Compound & Symmetry & System & Functional & Remark & E$_{vac}$ − E$_{F}$ [eV] \\
\hline
MnPdTe$_{2}$ & P-3m1 & (10-10) surface, 10.7-Å-thick slab & DFT (PBEsol) & - & 4.82 \\
KIn3 & Fm-3m & (110) surface, 10.7 Å film & DFT (PBEsol) & - & 2.69 \\
CaMnSn & P4/nmm & (100) surface, 6.7-Å-thick slab & r2SCAN meta-GGA & not the ground state & 3.42 \\
Ga2Al3Sb5 & C2 & (100) surface, 4.9 Å film & DFT (PBEsol) & doubtful & 4.53 \\
manganese phosphide (MnP) & - & (001) surface slab, thickness ~9 Å, B replacing the outermost P atoms & DFT (PBE) & - & 4.62 \\
InBi & P4/nmm & (100) surface, 14.7 Å film & RPBE & - & 3.64 \\
alpha′-Ag$_{3}$In & Pm-3m & (111) surface, 7.3-Å-thick slab & DFT (PBE) & - & 4.37 \\
NbP2 & C2/m & (100) surface, 7.7 Å film & DFT (PBE) & - & 3.75 \\